Simulation summary

InY2RbS4 (P-6m2, no. 187), -1% isotropic strain within the (11-20) plane by HSE06+BSE => 589 nm refractive index with excitonic contributions included 2.813
CoV6Se2 (P-62m, no. 189), cell parameters taken from Ti6CoSe2 by r2SCAN (remark: doubtful) => theoretical band gap 0.00 eV
B2NAs (Pmn21, no. 31), cell parameters taken from B2NP by PBEsol => DOS within ~0.2 eV of EF 0.079 states/eV per atom
GdYIr3Ga (R3m) by PET-OMat-S (machine-learned potential) => c44 37.18 GPa, Poisson's ratio (Hill) 0.338, longitudinal acoustic velocity (polycrystalline average) 4.170 km s⁻¹, S-wave velocity of the polycrystalline material 2.064 km s⁻¹, θD from elastic constants 262.1 K
SnPb3MgS5 (R3m, no. 160), -1.2% uniaxial strain parallel to [0001] by PBE0-1/3 => theoretical band gap 1.50 eV
AuAg2Zn (I-4m2) by PET-OMat-S (machine-learned potential) (remark: without LO-TO splitting) => highest-frequency Γ mode without LO–TO splitting 156 1/cm
CdZn5MgSe7 (Cm, no. 8) by GW (G0W0@r2SCAN) => theoretical band gap 2.50 eV
Cu4RhCa (F-43m, no. 216) by vdW-DF3-opt2 => V/N 14.0 Å^3/atom
HgCd3Ti4 (I4/mmm, no. 139) by r2SCAN => V/N 18.6 Å^3/atom
ScAgSSe (R3m) by PET-MAD-S 1.6 (machine-learned potential) => formation energy from the elements -1.38 eV atom⁻¹
Au2SrAs2 (I4/mmm, no. 139) by PET-OMAD-S (machine-learned potential) => polycrystalline shear modulus in the Voigt-Reuss-Hill approximation 13.07 GPa, E_VRH 37.09 GPa, c11 103.4 GPa, c12 44.30 GPa, c13 73.26 GPa, c33 119.2 GPa
GaHgAsS (R3m, no. 160) by HISS => theoretical band gap 1.27 eV
AgY2 (P4/mmm) by PBEsol (remark: without LO-TO splitting) => highest-frequency Γ mode without LO–TO splitting 150 1/cm
CoNi2 (I4/mmm), +0.5% biaxial strain in the (001) plane by LDA => theoretical band gap 0.00 eV
MoTi4 (C2/m, no. 12) by EAM (force field) => V/N 17.3 Å^3/atom
rhombohedral TiBaO3 (R3m, no. 160), -2.4% strain along [1-100], no Poisson relaxation by HSE06 => theoretical Eg (direct) 3.828 eV [expt.: unstrained TiBaO3 (tetragonal, P4mm): smallest direct gap 3.05 eV (single crystal, 298 K, from k^2 extrapolation, optical absorption edge)]
Al4PtSi (R-3m, no. 166) by PET-OMat-S (machine-learned potential) => V/N 17.8 Å^3/atom
YCuSnSe3 (Ama2) by SevenNet-l3i5 (machine-learned potential) => formation energy from the elements -0.96 eV atom⁻¹
Pb2SnSSe2 (P-3m1), -1% biaxial strain in the (10-10) plane by r2SCAN => V/N 27.5 Å^3/atom
Pd5NiHf3Mg3 (Cmm2, no. 35), at 16 GPa by HSE06 => theoretical band gap 0.00 eV
PdLaSb (F-43m, no. 216) by PBEsol => hole effective mass (harmonic mean over directions) 0.186 mₑ, polycrystalline shear modulus in the Voigt-Reuss-Hill approximation 37.06 GPa, E_VRH 97.48 GPa, c11 153.7 GPa, c12 55.00 GPa
BiAgCs2Br6 double perovskite by WC => theoretical band gap 1.20 eV [expt.: band gap 1.95 eV (double perovskite, single crystal, indirect)]
Ta4NiCo (I422), +1.5% uniaxial strain along [001] by SevenNet-l3i5 (machine-learned potential) => lowest ω_opt(Γ) (< 0 if imaginary) 73.35 1/cm
La2TeS (P63/mmc, no. 194) by HSE06 => c33 116.3 GPa, c44 57.45 GPa, Poisson's ratio (Hill) 0.274, longitudinal acoustic velocity (polycrystalline average) 4.404 km s⁻¹, S-wave velocity of the polycrystalline material 2.456 km s⁻¹, θD from elastic constants 263.9 K
ZnWNb6 (I4/mmm, no. 139) by PET-OMat-S (machine-learned potential) => B0 169 GPa
Pd7Sb (Fm-3m, no. 225) by PBEsol => DOS within ~0.2 eV of EF 1.194 states/eV per atom, polycrystalline shear modulus in the Voigt-Reuss-Hill approximation 44.54 GPa, E_VRH 124.0 GPa, c11 222.1 GPa, c12 176.7 GPa, c44 69.81 GPa
Y2Ag2Se3S (Cm) by HSE06 => formation energy from the elements -1.46 eV atom⁻¹
Sc2AlN3 (I4/mmm), +0.75% uniaxial strain along [001] by r2SCAN => lowest ω_opt(Γ) (< 0 if imaginary) 49.24 1/cm
CaSiN2 (I-42d) by PBEsol => θD from elastic constants 700.2 K
W3Al2V (P4/mmm, no. 123) by AM05 => DOS within ~0.2 eV of EF 0.715 states/eV per atom
IrSrCsH6 (F-43m, no. 216) by HSE12 => theoretical Eg (direct) 4.654 eV
CuCo2SrO4 (P4/mmm, no. 123) by optB88-vdW+U => DOS within ~0.4 eV of EF 0.089 states/eV per atom, degree of spin polarisation around EF -33.75 %, largest single-site spin moment (m_max) 2.728 μ_B